Simulation summary

PdPt4Cd4 intermetallic (I4/mmm) / a learned potential, quasi-harmonic to first order, on a structure that the potential relaxed and DFT didn't / mean linear thermal expansion at 300 K by a learned potential 12.1 10⁻⁶/K / mean linear thermal expansion from 300 to 1000 K by a learned potential 12.4 10⁻⁶/K / mean Grüneisen parameter at 300 K by a learned potential 2.45 / thermal pressure coefficient at 300 K by a learned potential 6.01 MPa/K / thermal expansion along a at 300 K by a learned potential 12.5 10⁻⁶/K / thermal expansion along b at 300 K by a learned potential 12.5 10⁻⁶/K
γ-lithium iron dioxide / a learned potential, quasi-harmonic to first order, on a structure that the potential relaxed and DFT didn't / mean linear thermal expansion at 300 K by a learned potential 14.6 10⁻⁶/K / mean Grüneisen parameter at 300 K by a learned potential 1.57 / thermal pressure coefficient at 300 K by a learned potential 5.64 MPa/K / thermal expansion along a at 300 K by a learned potential 6.4 10⁻⁶/K / thermal expansion along b at 300 K by a learned potential 6.4 10⁻⁶/K / thermal expansion along c at 300 K by a learned potential 30.9 10⁻⁶/K